{"formula": "cubic BAs", "sg": "F-43m", "case": "interstitial Fe", "xc": "HSE06", "remark": "a lower state may be missing; this method missed its lab check on levels", "emission width at 300 K (electron capture at charge +1) [eV]": 0.19}
{"formula": "MoO2(NH2)Cl_ads + H_ads → MoO2(NH2)_ads + HCl_ads on Mo2N(001) (β phase, Mo/N-terminated)", "xc": "rev-vdW-DF2", "remark": "this method puts whole depositions too far uphill", "reaction energy (each species adsorbed separately) [eV]": 2.45}
{"formula": "alpha-quartz SiO2", "sg": "P3221", "case": "F on O's site next to Zr on Si's site, charge -1, atom: O with 1 Si at 1.60 Å and 1 Zr at 1.96 Å, 2.0 Å from the defect", "xc": "r2SCAN", "Bader charge of O (ground state) [e]": -1.46, "change in the Bader charge of O (from the perfect crystal) [e]": 0.16}
{"formula": "low-density a-InGaZnO4 (ρ = 5.24 g/cm³)", "case": "O atom (bonded to 1 In, 2 Ga and 1 Zn at 1.87 to 2.37 Å), defect-free, quenched sample 6", "xc": "HSE06 on r2SCAN geometries", "remark": "such values missed their lab check; a learned potential made the glass; the sign means little, as η is near 1", "quadrupole coupling C_Q of ¹⁷O [MHz]": -2.80}
{"formula": "gas-phase reaction Ti(OMe)4 + H2O → Ti(OH)(OMe)3 + MeOH", "xc": "transition-state theory on CCSD(T)//PBE0-D3(BJ)", "remark": "not checked against measurements; the saddle lies below the separated products; the barrier from the reactants' complex may be much higher", "log10 of the rate per molecule in s⁻¹ under 100 Pa of the co-reactant (200 °C)": 0.6, "log10 of the rate per molecule in s⁻¹ under 100 Pa of the co-reactant (300 °C)": 0.9, "log10 of the rate per molecule in s⁻¹ under 100 Pa of the co-reactant (400 °C)": 1.2}
{"formula": "HfSiO4", "sg": "I41/amd", "case": "N on O's site next to a vacancy of O, charge +2, spin 1/2, about Cs symmetry, nucleus: O with 1 Si at 1.63 Å and 2 Hf at 2.13 to 2.28 Å, 2.9 Å from the atom with the most spin, mean of 2 alike", "xc": "HSE06", "isotropic ¹⁷O hyperfine coupling a [MHz]": -1.59, "axial ¹⁷O hyperfine coupling b (A∥ = a + 2b) [MHz]": -2.08, "quadrupole coupling eQVzz/h of ¹⁷O [MHz]": -3.14, "field-gradient asymmetry η": 0.76, "net spin on the atom (in its Voronoi cell) [electrons]": 0.010, "net p spin on the atom (in its PAW sphere) [electrons]": 0.009}
{"formula": "freestanding (-101)-oriented monoclinic ZrO2 (P21/c) thin film with a thickness of 8 cation layers", "case": "with 5 H2O taken up on each face per 35 Å² cell", "xc": "PBEsol on r2SCAN+rVV10 geometries", "remark": "the same calculation in r2SCAN+rVV10 missed its lab check", "surface energy (mean of both faces, relative to the crystal and free H2O at 0 K) [J/m2]": -0.95, "energy change from the bare film (per H2O taken up, negative if favorable) [eV]": -1.011}
{"formula": "amorphous HfO2 with 6.7 OH per nm²", "case": "reaction O-H* + Hf(NMe2)4 → O-Hf(NMe2)3* + HNMe2 (Hf(NMe2)4 = tetrakis(dimethylamido)hafnium) at a full inhibitor layer of 1,2,4-triazole (bound by triazole + OH* → C2H2N3* + H2O; 4.2 per nm²), less one molecule per cell,, 1.19 nm² cell", "xc": "r2SCAN+rVV10", "remark": "not checked against measurements; one patch of a glass that a learned potential made; the top may be a constrained point on the way into the layer", "transition-state energy (relative to the separated reactants) [eV]": -0.74, "shift of the transition-state energy by the inhibitor (inhibited less uninhibited surface, each at its best site) [eV]": 1.31}
{"formula": "gaseous GeMe3(O2CH)", "case": "name: (formato)trimethylgermane", "xc": "binary-encounter-Bethe (BEB) theory on Hartree-Fock orbitals with an ωB97M-V threshold", "remark": "not checked against measurements", "peak total electron-impact ionization cross section [Å²]": 16.0, "electron energy at the peak of the ionization cross section [eV]": 80}
{"formula": "amorphous In-Ga-Zn oxide (In:Ga:Zn = 1:4:1)", "case": "Ga atom (bonded to 4 O; to 5 O without the defect; 3.57 Å from the defect) at an O vacancy (charge +2; the missing O was bonded to 1 In and 2 Ga; nearest metals Ga at 1.7 Å, Ga at 2.1 Å, In at 2.8 Å, Zn at 3.0 Å and Ga at 3.4 Å)", "xc": "r2SCAN", "remark": "such values missed their lab check; a learned potential made the glass", "quadrupole coupling C_Q of ⁷¹Ga [MHz]": 21.4, "field-gradient asymmetry η": 0.80}
{"formula": "bare WC(0001), ending in W", "case": "reaction Ru(EtCp)2 → C14H17Ru* + H* (by C-H scission; Ru(EtCp)2 = bis(ethylcyclopentadienyl)ruthenium), 0.88 nm² cell", "xc": "RPBE//r2SCAN+rVV10", "remark": "not checked against measurements", "reaction energy (from the separated reactants to the adsorbed products) [eV]": -0.22}
{"formula": "polar orthorhombic (Pca21) HfO2 with Sr on 3.12% of the cation sites and compensating vacancies on 1.56% of the O sites", "case": "(001) film at 0% biaxial strain, one quasi-random Hf31SrO63 cell, uniform polarization reversal through the tetragonal structure", "xc": "r2SCAN+rVV10", "remark": "the tetragonal structure is distorted", "mean travel of the anions relative to the cations [Å]": 0.534, "effective charge of an anion over its travel [e]": -1.95}